| crystal | space group | case | method | result |
|---|---|---|---|---|
| GaAgTeS | Cc | K dopant on a Ga site | r²SCAN+rVV10, against HSE06's band edges | EA − EV 0.83 eV; deepest defect level measured from the nearest band edge 0.80 eV |
| (001) ScSbS3 surface | P21/m | - | the study of adsorption in HSE06+D4 (starting from r²SCAN+rVV10's structures) | oxygen adsorption energy E_ads at the HSE06-D4 level 2.06 eV; sulfur adsorption energy E_ads at the HSE06-D4 level 0.77 eV; HSE06+D4 adsorption energy difference (O minus S) 1.293 eV |